Calculations on an individual Cu ad-atom on Cu(100) whose topmost layer has one in four atoms replaced by Zr with DFT-PBEsol (remark: not checked against measurements; the adatom is metastable, as it's lower once it enters or rearranges the surface; the adatom is partly embedded, or the surface buckles under it; the added element's arrangement is assumed) yield a lowest-barrier direction's hop activation energy of 0.624 eV and an activation barrier for atomic exchange between the adatom and the surface layer of 0.512 eV.
With RPBE, we obtain for a single Cu adatom on one layer of pseudomorphic Ni on Ru(0001) (remark: not checked against measurements; the added element's arrangement is assumed) a lowest-barrier direction's hop activation energy of 0.072 eV and an activation barrier for atomic exchange between the adatom and the surface layer of 0.869 eV.
With r2SCAN+rVV10, we obtain for a single Ru adatom on the W(110) surface whose outermost layer is one-quarter Co (remark: not checked against measurements; the program warned about an electronic state; the added element's arrangement is assumed) a lowest-barrier direction's hop activation energy of 0.941 eV.